Computed values

tetragonal ordered Zr<sub>0.75</sub>Ti<sub>0.25</sub>CoSi (I4mm, No. 107) was studied in SevenNet-0 (machine-learned potential), where its isotropic shear modulus μ (Hill approximation) equals 45.58 GPa, its Hill-averaged Young's modulus equals 124.6 GPa, its max. Γ phonon freq. (computed cell) equals 380.2 1/cm, its ΔE<sub>mix</sub> vs. P4/nmm ZrCoSi and P4/nmm TiCoSi equals 9.508 meV atom⁻¹, its Hill-averaged Poisson ratio equals 0.366 and its polycrystalline longitudinal sound velocity equals 5.848 km s⁻¹.